crystal	symmetry	case	method	remark	result
TaCrAlC	-	(10-10)-oriented film, approximately 8 Å thick, indexed in the ordered unit cell, with Zr on the outermost Al sites	DFT-PBEsol	doubtful	max. atomic spin moment ms 2.041 μB
Ag2GaSnSe4	I-4	Mn(Ag) (site 1 of 2), 1 in every 10 substituted	DFT (r2SCAN)	-	electronic DOS in a window of about ±0.4 eV centered on the Fermi energy 0.213 states/eV per atom; spin polarization near EF 24.67 %; net spin magnetic moment per cell 3.022 μB; max. atomic spin moment ms 4.271 μB
Mg2CuAl	P4mm	-	EAM (force field)	-	lowest q = 0 optical phonon frequency ν_opt (minus sign if imaginary) 97.27 cm⁻¹
W3MoN4	Pmn21	-	DFT (r2SCAN)	-	average volume per atom 10.2 Å³ per atom
CaVB4	P6/mmm	-	DFT (r2SCAN)	-	electronic DOS in a window of about ±0.2 eV centered on the Fermi energy 0.378 states/eV per atom
NbPdSi	Pnma	(110) surface, 9.7 Å film	hybrid DFT (HSE06)	doubtful: it includes the strain energy of another functional's geometry	E_surf 2.41 J m⁻²
Ge5S2SeTe2	Cm	(010)-oriented surface, t_film = 5.9 Å	DFT-PBEsol	-	mean distance to the closest neighbouring atom 2.476 Å; z_max − z_min of the slab's atomic positions 4.120 Å; minimum distance between any two atoms 2.206 Å
Ba2Au3Cu	Fmmm	V(Cu)^×, 36 atoms per supercell, pure elements as reference	DFT-PBEsol	-	E_form 0.03 eV
LuVO3 perovskite	-	(100)-oriented surface, t_film = 11.1 Å	DFT (r2SCAN)	-	valence band maximum below the vacuum level 3.73 eV
YZn2Ga2	P4/nmm	-	r2SCAN+D3(BJ)-ATM	-	electronic DOS in a window of about ±0.4 eV centered on the Fermi energy 0.236 states/eV per atom
TiFe2Zn20	Fd-3m	-	SevenNet-0 (machine-learned potential)	-	VRH shear modulus G 23.59 GPa; Hill-averaged Young's modulus 65.34 GPa; single-crystal elastic constant C11 116.8 GPa; single-crystal elastic constant C12 83.39 GPa; single-crystal elastic constant C44 29.71 GPa; ω_max(Γ) of the simulation cell 289.9 cm⁻¹
CaAg2C2O6	R-3	Pb(Ag), 1 in every 8 substituted	BLYP+D3(BJ)	-	net spin magnetic moment per cell 0.968 μB; max. atomic spin moment ms 0.237 μB
AgAlSeS	I212121	-	WC	doubtful: it includes the strain energy of another functional's geometry	enthalpy of formation -0.68 eV/atom
LaRhNiAl2	P4/nmm	(100) surface, 4.3 Å film	hybrid DFT (HSE06)	doubtful: it includes the strain energy of another functional's geometry	E_surf 1.23 J m⁻²
Cs3BP2	C2/c	(110)-oriented surface, t_film = 19.8 Å	DFT (LDA)	-	valence band maximum below the vacuum level 2.19 eV
Na3NbSe4	I-43m	V(Se)^×, 32 atoms per supercell, pure elements as reference	r2SCAN+D3(BJ)	doubtful: it includes the strain energy of another functional's geometry	E_form 3.79 eV